Simulation summary

| Compound | Space group | Case | Method | Remark | Defect formation enthalpy ΔH$_f$ [eV] |
|---|---|---|---|---|---|
| LaTl$_5$S$_4$ | P$\bar{1}$ | neutral point defect Li$_{\mathrm{i}}$, relative to the pure elements, supercell of 30 atoms | DFT-PBEsol | - | -0.85 |
| Ta$_4$NbVN$_6$ | P$\bar{6}$ | neutral antisite vanadium on the Ta sublattice (site 1 of 3), relative to the pure elements, supercell of 36 atoms | SG4 | doubtful: it includes the strain energy of another functional's geometry | 0.46 |